DFT results

formula & method & remark & effective work function [eV] \\
\hline
crystalline IrNi deposited on amorphous Al$_{2}$O$_{3}$, with 2 interfacial O atoms per nm² & r²SCAN & a learned potential made the glass; this method failed its lab check & 5.336 \\